Compound	Case	Functional	Remark	Result
a-Al₂O₃ (7.2 OH/nm²)	reaction Hthd → thd* + H* (by O-H scission; Hthd = 2,2,6,6-tetramethyl-3,5-heptanedione (enol)), 2.22 nm² surface unit cell	r2SCAN+rVV10	one patch of a glass that a learned potential made; the slab has a lower form	Bader charge of the reacting Al atom at the transition state 2.60 e; Bader charge of the reacting H atom at the transition state 0.67 e
a-SiO₂ with 4.1 OH/nm²	reaction O-H* + O-AlMe2* → (O)2AlMe* + CH4 (later ligand exchange; following O-H* + AlMe3 → O-AlMe2* + CH4; the grafted Al is bonded to one O and one OH of the surface), surface cell area 1.45 nm²	r2SCAN+rVV10	one patch of a glass that a learned potential made	Bader charge of the reacting Al atom at the transition state 2.50 e; Bader charge of the reacting C atom at the transition state -0.75 e
AlN(10-10) (clean surface)	etch step *NH + HCl(g) → Cl (on 1 Al) + *NH-H (HCl splitting its H-Cl bond; once the site has reacted with 1 HCl), 0.93 nm² supercell	r2SCAN+rVV10	charges from the smooth valence density	Bader charge of the reacting Al atom at the transition state 2.41 e; Bader charge of the reacting N atom at the transition state -2.00 e; Bader charge of the reacting Cl atom at the transition state -0.51 e; Bader charge of the reacting H atom at the transition state 0.40 e
6-fold site of α-AlF₃(01-12)	ligand transfer F* + Hhfac → hfac* + HF, which hands hfac to a top Al atom (originally bonded to 6 F), surface unit cell of 1.92 nm²	r2SCAN+rVV10	-	Bader charge of the reacting Al atom at the transition state 2.67 e; Bader charge of the reacting F atom at the transition state -0.79 e; Bader charge of the reacting H atom at the transition state 0.74 e; Bader charge of the reacting O atom at the transition state -1.27 e
bare Ru(0001)	reaction AlMe3 → AlMe2* + Me* (AlMe3 = trimethylaluminium) at a full inhibitor layer of bis(dimethylamino)dimethylsilane (bound by SiMe2(NMe2)2 → SiC6H17N2* + ½ H2; 1.9 per nm²), less one molecule per cell,, 1.57 nm² cell	r2SCAN+rVV10	an unconfirmed saddle	Bader charge of the reacting Al atom at the transition state 2.12 e; Bader charge of the reacting C atom at the transition state -0.42 e